Q: What does MS-PBEl give for Sn5Ge3 (tin germanide) in #1 (remark: doubtful: it includes the strain energy of another functional's geometry)?
A: The formation energy per atom is 0.14 eV per atom.

Q: What does r²SCAN give for intermetallic MoRuAu in #107?
A: The unit-cell parameter a is 3.279 angstrom, the unit-cell parameter c is 8.759 angstrom, the ρ is 13.89 g/cm^3 and the mean nearest-neighbour distance is 2.653 angstrom.

Q: What does DFT-LDA give for Cu4BP in #123?
A: The atomic volume is 11.4 Å³/atom.

Q: What does GGA-PBEsol give for intermetallic NiPd5 in #189?
A: The minimum optical phonon frequency ω_min at the Γ point (imaginary modes negative) is 90.30 1/cm.

Task: estimate the revPBE0 result for YNa2SbTe4 in #10.
Answer: calculated smallest valence-to-conduction band gap at the same k-point 2.376 eV

Q: What does r²SCAN+SOC give for intermetallic TiZn3Ga3 in #166?
A: The atomic volume is 16.5 Å³/atom.

Task: estimate the rVV10 result for TiWSe3Te in #156.
Answer: atomic volume 23.2 Å³/atom

Task: estimate the r²SCAN result for ScTi2N3 (scandium titanium nitride) in #71.
Answer: intrinsic resistivity at 300 K 19.1 μΩ cm

Q: What does PET-OMat-S (machine-learned potential) give for InBiO3 (indium bismuth oxide) in #148?
A: The directionally averaged lattice thermal conductivity κ_L at 300 K is 3.011 W/(m·K), the 300 K lattice thermal conductivity (LTC) transverse to the c axis is 3.164 W/(m·K), the c-axis lattice thermal conductivity at 300 K is 2.707 W/(m·K) and the average κ_L at 300 K (isotopically pure) is 3.012 W/(m·K).

Task: estimate the optPBE-vdW result for Cr2AlGaS6 (chromium aluminum gallium sulfide) in #8.
Answer: atomic volume 19.9 Å³/atom

Q: What does HISS give for intermetallic Na2BaSrBi2 in #115?
A: The bulk modulus is 23 GPa.

Task: estimate the r²SCAN result for Sr3Ra3SO5 in #8.
Answer: formation energy per atom -2.59 eV per atom